With Boltzmann equation in r2SCAN, we obtain for CuS2Sc (No. 156) a relative coherence contribution to the lattice thermal conductivity at 300 K (r2SCAN) of 3.57 %, a κL,max/κL,min at 300 K (r2SCAN, BTE) of 1.34, a minimum over directions of the lattice thermal conductivity κl at 300 K from r2SCAN Boltzmann transport of 3.60 W/(m K), a mean fractional phonon linewidth ⟨Γ/ω⟩ at T = 300 K from r²SCAN of 3.3 % and an isotropic average of the lattice thermal conductivity tensor at 300 K (Boltzmann transport, r2SCAN meta-GGA) of 4.42 W/(m K).
With r2SCAN, we obtain for Ga2SiS (I-42d) a high-frequency dielectric constant ε∞ (r2SCAN) of 10.21.
With r2SCAN, we obtain for MgN2Zn2 (No. 164) a shear modulus G of 66 GPa and a Young modulus of 172 GPa.
Calculations on BiSc3Te2 (No. 63) with r2SCAN+rVV10 yield a bulk modulus B of 68 GPa.
Calculations on Sc2Ge2O7 (P21/c) with r2SCAN yield a ΔEf of -2.7 eV atom⁻¹.
With r2SCAN, we obtain for Cl5Cs2IrO (No. 63) an average volume per atom of 29 Å³ per atom.
Calculations on L10 platinum manganese with Meep, on r2SCAN yield a 248 nm extinction ratio as a wire-grid polarizer of 21.9 dB and a wire-grid polarizer transmittance at 248 nm of 48 %.
With r2SCAN+rVV10, we obtain for a (001) slab of RbSn2Tl2 (No. 139) an E_vac − EF of 3.0 eV.
Calculations on HgMgSe4Zn2 (No. 121) with HSE06 yield a calculated VBM–CBM gap of 2.0 eV.
Calculations on BiErO3 (No. 161) (temperature: 300) with Boltzmann equation in the hybrid HSE06 yield a HSE06-BTE ⟨κl⟩ at 300 K of 4.58 W/(m K), a min. principal κL (300 K, BTE, HSE06) of 4.40 W/(m K), a ratio of largest to smallest principal lattice thermal conductivity at 300 K from the phonon Boltzmann equation at the HSE06 level of 1.06, a mean relative phonon linewidth at 300 K (BTE, HSE06) of 2.88 % and a fractional contribution of the wave-like channel to κph at T = 300 K (BTE, HSE06 force constants) of 5.32 %.
Calculations on Al4Mn3 (No. 71) with revTPSS yield a calculated VBM–CBM gap of 0.0 eV.
Calculations on MgBe2Te3 (Cmc21) (temperature: 300) with r2SCAN yield a r2SCAN BTE lattice thermal conductivity along c at 300 K of 18.36 W/(m K).
Calculations on BrSeTe (No. 2) with r2SCAN+rVV10 yield a ΔEf of -0.2 eV atom⁻¹.
Calculations on chalcopyrite CuGaTe2 (I-42d) with Boltzmann equation in the hybrid HSE06 yield a fractional contribution of the wave-like channel to κph at T = 300 K (BTE, HSE06 force constants) of 1.30 %, a lattice thermal conductivity anisotropy κ_max/κ_min at 300 K (HSE06) of 1.05, a κL along the lowest-κL direction (HSE06, 300 K) of 9.78 W/(m K), an average frequency-normalised phonon broadening at 300 K at the HSE06 level of 1.1 % and a HSE06-BTE ⟨κl⟩ at 300 K of 9.93 W/(m K). Measurements on it find a thermal conductivity of 0.064 W/(cm K) (chalcopyrite).
Calculations on CaSb2Te4 (No. 166) with AMSET (on HSE06's bands) yield a μn (photodiode) of 264.3 cm²/Vs and a μh (photodiode) of 96.6 cm²/Vs.
With r2SCAN, we obtain for the (310) surface of W (Im-3m) a surface energy per unit area of 4.1 J/m². Experiment gives W (Im-3m) a mean surface energy of 2.8 J/m² (solid-vapor surface).